Calculated properties

Within PBEsol+D3(BJ), the (100) surface of BaHgAsF (P4/nmm) (6.7 Å film) is found to have an ionization potential of 3.2 eV.

the Sc$_{5}$CN$_{4}$ (100) surface (I4/m) (10.7 Å thin film) was studied in HISS (remark: doubtful: it includes the strain energy of another functional's geometry), where its surface energy equals 2.0 J/m².

Ti$_{2}$WRh (P4/mmm) was studied in PET-OMat-S (machine-learned potential), where its elastic constant C44 equals 73.74 GPa, its Poisson's ratio (Hill average) equals 0.332, its longitudinal speed of sound in a polycrystal equals 5.279 km/s, its transverse speed of sound in a polycrystal equals 2.646 km/s and its elastic Debye temperature equals 354.7 K.

Within hybrid DFT (HSE06), the point defect Mo$_{\mathrm{Ge}}^{×}$ (site 3 of 3) in ordered MoGe$_{0.75}$Si$_{1.25}$ (P4mm) (48-atom supercell, referenced to the pure elements) (remark: doubtful: it includes the strain energy of another functional's geometry) is found to have a defect formation energy of 3.1 eV.

Si substituting for Ge in thortveitite-type Sc2Ge2O7 (C2/m) (1 in 6) was studied in r2SCAN+D3(BJ)-ATM, where its substitution energy equals -3.7 eV.

Within DFT (r2SCAN), the point defect In$_{\mathrm{Bi}}$ (site 1 of 2) in La$_{8}$SnBi$_{4}$Te$_{3}$ (R$\bar{3}$m) (1 out of 8) is found to have a substitution energy of 1.8 eV.

The point defect Ir$_{\mathrm{Rh}}$ (14-fold site) in Rh$_{3}$Ga$_{4}$ (R$\bar{3}$m) (1 out of 12) was studied in WC, where its density of states within about 0.4 eV of the Fermi level equals 0.443 states/eV per atom.

CoCu (R$\bar{3}$m) was studied in PET-OMat-S (machine-learned potential), where its shear modulus (Hill average) equals 68.86 GPa, its Young's modulus (Hill average) equals 181.4 GPa, its elastic constant C11 equals 291.6 GPa, its elastic constant C12 equals 120.3 GPa, its elastic constant C13 equals 93.16 GPa and its elastic constant C33 equals 295.3 GPa.

Within DFT-PBEsol, VMo$_{2}$CrN$_{4}$ (P$\bar{6}$m2) is found to have an elastic constant C33 of 857.3 GPa, an elastic constant C44 of 263.6 GPa, a Poisson's ratio (Hill average) of 0.228, a longitudinal speed of sound in a polycrystal of 9.328 km/s, a transverse speed of sound in a polycrystal of 5.539 km/s and an elastic Debye temperature of 880.1 K.

The point defect v$_{\mathrm{Zr}}^{×}$ (site 1 of 4) in Zr$_{4}$NbCN$_{4}$ (Cm) (30-atom supercell) was studied in DFT-PBEsol, where its density of states within about 0.4 eV of the Fermi level equals 0.266 states/eV per atom.

In the lab, CuInS2 (chalcopyrite, I-42d) shows an electron affinity of 4.04 eV. The (11-20) surface of CuInS2 (R3m) (7.8 Å film) was studied in hybrid DFT (HSE06), where its electron affinity equals 4.2 eV.

Within DFT-PBEsol, HfNH (F$\bar{4}$3m) is found to have an energy of formation of -1.3 eV per atom.

the CoPdNi$_{3}$ (010) surface (Cm) (3.8 Å thin film) was studied in DFT (r2SCAN), where its work function equals 4.4 eV.

Y$_{2}$Rh$_{2}$Zn (C2/c) was studied in vdW-DF3-opt2, where its density of states within about 0.2 eV of the Fermi level equals 0.533 states/eV per atom.

Within DFT (r2SCAN), La$_{2}$Cu$_{4}$GeSbP$_{2}$ (I2$_{1}$2$_{1}$2$_{1}$) is found to have a volume of 18 Å³ per atom.

MgZn$_{3}$Se$_{2}$TeS (Cm) was studied in DFT-PBEsol (remark: doubtful), where its static permittivity equals 10.

La$_{2}$AgAuGa$_{4}$ (Amm2) was studied in HSEsol+SOC, where its calculated band gap equals 0.0 eV.

Within HISS, the CaY$_{2}$Cu$_{6}$ (10$\bar{1}$0) surface (P6/mmm) (18.8 Å thin film) (remark: doubtful) is found to have a density of states within about 0.2 eV of the Fermi level of 0.484 states/eV per atom.

Within hybrid DFT (HSE06), Ag$_{2}$CdGeSe$_{3}$Te (Cm) is found to have an energy of formation of -0.4 eV per atom.

Ti$_{2}$Pt$_{3}$ (Cmcm) was studied in PET-MAD-S 1.6 (machine-learned potential), where its lowest optical phonon at the zone centre (negative if imaginary) equals 56.24 cm⁻¹.

The point defect Ir$_{\mathrm{Ti}}$ in MoSi2-type Ti$_{2}$Pd (1 out of 18) was studied in DFT-PBEsol, where its substitution energy equals -0.1 eV.

CsRbK2PdPtTe4 (P1) was studied in TPSS, where its hole mass (harmonic mean over directions) equals 0.723 m_e.

the Nb$_{4}$SiBi$_{2}$ (101) surface (I4/mcm) (11.1 Å thin film) was studied in DFT (r2SCAN), where its surface energy equals 1.6 J/m².

the BaBePH (11$\bar{2}$0) surface (P3m1) (17.9 Å thin film) was studied in HISS, where its calculated band gap equals 2.4 eV.

Mn substituting for Rh in InRhF6 (R-3) (1 in 4) was studied in PBEsol+DMFT, where its largest lasting moment of a d shell in the paramagnet equals 4.802 μB and its largest instantaneous moment of a d shell equals 4.820 μB.

A neutral Li-on-Pb antisite (site 1 of 2) in LiFePb2O6 (R3) (40-atom cell, from the pure elements) was studied in DFT (r2SCAN) (remark: doubtful: the cell may not be fully relaxed), where its defect formation energy equals -0.4 eV.

Within r2SCAN+SOC, the point defect Ta$_{\mathrm{Ca}}$ in Ba$_{4}$SrCa$_{2}$ (R$\bar{3}$m) (12.5% Ta-doped) is found to have a density of states within about 0.4 eV of the Fermi level of 1.361 states/eV per atom.

Within PET-OMat-S (machine-learned potential), the point defect Ni$_{\mathrm{Ge}}$ in A15 Cr$_{3}$Ge (1 out of 8) is found to have a substitution energy of 0.8 eV.

Within DFT-PBEsol, the point defect Lu$_{\mathrm{Y}}$ in YTaN$_{2}$ (P6$_{3}$/mmc) (1 out of 8) is found to have a density of states within about 0.4 eV of the Fermi level of 0.052 states/eV per atom.

the CsTiO$_{6}$I (11$\bar{2}$0) surface (P312) (10.4 Å thin film) was studied in DFT (r2SCAN), where its electron affinity equals 5.2 eV.

Within DFT-PBEsol, Cu substituting for Au in CaLaAuZn (F-43m) (1 in 8) is found to have a substitution energy of 1.5 eV.

Within PET-OMAD-S (machine-learned potential), Rb$_{2}$CaSn (Cmcm) is found to have a shear modulus (Hill average) of 2.78 GPa, a Young's modulus (Hill average) of 7.58 GPa, a highest zone-centre vibration of the computed cell of 225.3 cm⁻¹, a Poisson's ratio (Hill average) of 0.364, a longitudinal speed of sound in a polycrystal of 2.146 km/s and a transverse speed of sound in a polycrystal of 0.993 km/s.